Computed values

Crystal; Theory; Remark; Thermochemical threshold Eth(0 K) [eV]
dissociative electron ionisation of isolated BF(OH2) (products: BF, H2O⁺, 2 e⁻); CCSD(T)//ωB97X-D3(BJ); "not checked against measurements; the neutral has a lower form"; 12.57